non-crystalline InGaZnO4, H atom (neighbours Ga at 1.69 Å (which has 4 O), In at 2.23 Å (5 O); nearest O at 2.52 and 2.54 Å) at an O vacancy holding one H (charge +1; as H on metal; the missing O was bonded to 2 In, 1 Ga and 1 Zn; nearest metals Ga at 2.0 Å, In at 2.3 Å, Zn at 2.3 Å, In at 2.4 Å and Zn at 3.3 Å) | r²SCAN (remark: such values missed their lab check, which had only other elements; a learned potential made the glass) | ²H quadrupole coupling constant C_Q 0.048 MHz | EFG asymmetry parameter η 0.39
α-cristobalite SiO2(101) with 4.9 single silanols per nm², band of the rock of SiH2 bonded to I and O (mixed with the twist of SiH2 bonded to I and O; skeletal bend at SiH2 bonded to I and O; one mode per cell) at the reacting site after the step O-H* + SiH2I2 → O-SiH2I* + HI, 1.6 nm² cell | r2SCAN+rVV10 (remark: not checked against measurements; the product may have lower forms) | surface-normal component of the infrared intensity per cell 2.6 km/mol